P63/mmc Er(10-11) on R-3m CdCl2(0001) by r2SCAN+rVV10 with HSE06 band edges (remark: this method failed a lab check: a barrier's change between two metals on one substrate; 4f levels left out) -> Schottky barrier height for electrons -0.147 eV, Schottky barrier height for holes 5.01 eV
Ni (001) on a ZnO (11−20) (wurtzite structure) substrate by r2SCAN+rVV10 with HSE06 band edges -> Schottky barrier height for electrons 0.168 eV; vs lab value: Ni on ZnO: Schottky barrier for electrons = 0.613 eV (film, I-V characteristics)
cubic TiN (100) contact to rhombohedral CuGaO2 (01-12) by r2SCAN+rVV10 with HSE06 band edges (remark: this method failed a lab check: a barrier's change between two metals on one substrate) -> Schottky barrier height for electrons 0.293 eV, Schottky barrier height for holes 2.15 eV
Ru (0001)/ML ZrSe2 junction by r2SCAN+rVV10 with HSE06 band edges (remark: this method failed a lab check: a barrier's change between two contacts, against spectra) -> Schottky barrier height for electrons 0.338 eV, Schottky barrier height for holes 0.704 eV
Cu (111) on a La-terminated La2SiO5 (010) (X1 oxyorthosilicate structure) substrate by r2SCAN+rVV10 with HSE06 band edges -> Schottky barrier height for electrons 2.54 eV
fcc Al (110) contact to orthorhombic BaSi2O5 (100) by r2SCAN+rVV10 with HSE06 band edges (remark: this method failed a lab check: a barrier's change between two metals on one substrate) -> Schottky barrier height for electrons 1.01 eV, Schottky barrier height for holes 5.68 eV
Ir(001) on ZrSiO4(101) (zircon structure) by r2SCAN+rVV10 with HSE06 band edges -> Schottky barrier height for electrons 3.13 eV
ZnS (110)–MoSi2 interface by r2SCAN with HSE06 band edges (remark: this method failed a lab check: a barrier's change between two contacts on one III–V crystal; this method failed a lab check: a barrier's change between two nitrides or other such compounds on Si or Ge) -> Schottky barrier height for electrons 1.53 eV, Schottky barrier height for holes 1.83 eV
Tb on InAs(001) by r2SCAN with HSE06 band edges (remark: this method failed a lab check: a barrier's change between two contacts on one III–V crystal; this method failed a lab check: a barrier's change between two nitrides or other such compounds on Si or Ge; 4f levels left out) -> Schottky barrier height for electrons -0.689 eV, Schottky barrier height for holes 0.938 eV
Fm-3m Al(111) on Fm-3m CaO(100) by r2SCAN+rVV10 with HSE06 band edges (remark: this method failed a lab check: a barrier's change between two metals on one substrate) -> Schottky barrier height for electrons 1.07 eV, Schottky barrier height for holes 4.24 eV
LaSi2 on GaP(110) by r2SCAN with HSE06 band edges (remark: this method failed a lab check: a barrier's change between two contacts on one III–V crystal; this method failed a lab check: a barrier's change between two nitrides or other such compounds on Si or Ge) -> Schottky barrier height for electrons 1.01 eV, Schottky barrier height for holes 1.22 eV
hexagonal Co (0001) contact to trigonal MgI2 (0001) by r2SCAN+rVV10 with HSE06 band edges (remark: this method failed a lab check: a barrier's change between two metals on one substrate) -> Schottky barrier height for electrons 0.933 eV, Schottky barrier height for holes 3.21 eV